Within DFT-r2SCAN, the (110) surface of Nb5In [P4/mmm] (4.8 Å film) is found to have an average nearest-neighbor distance of 2.677 Å, a slab thickness between the outermost nuclei of 3.645 Å and a smallest interatomic separation of 2.590 Å.
Pt₂AgB [No. 11] was studied in mBEEF, where its density of states within about 0.4 eV of the Fermi energy equals 0.252 states/eV per atom.